DFT results

Compound; Case; Functional; Remark; Lattice thermal conductivity at 300 K with a boundary scattering length of 20 nm [W/mK]; Lattice thermal conductivity at 300 K with a boundary scattering length of 100 nm [W/mK]; Lattice thermal conductivity at 300 K with a boundary scattering length of 1000 nm [W/mK]
4H-silicon carbide; interstitial Fe, polytype 4H, defect charge -2, defect conc. 1E20/cm3, excl. free-carrier scattering, directional avg.; PBEsol (partly with r2SCAN force constants) + T-matrix and Boltzmann transport; "the same calculation in r2SCAN missed its lab check on dopants that give free carriers; the defect's scattering is probably a little low; from a small supercell, whose images affect the defect strongly"; 23.7; 49.1; 90.0